HSE06 with spin–orbit coupling gives AgInTeS (Cc) a 600 K conductivity-to-relaxation-time ratio (undoped) of 7.3e-05 ×10¹⁸ per Ω m s and a 900 K conductivity-to-relaxation-time ratio (undoped) of 0.0053 ×10¹⁸ per Ω m s. r2SCAN meta-GGA predicts that stannite Cu2HgSnS4 has a percent expansion of the a axis for 1% volume expansion of 0.33 and an axial strain ε_c (%) at a volume strain of 1% of 0.34.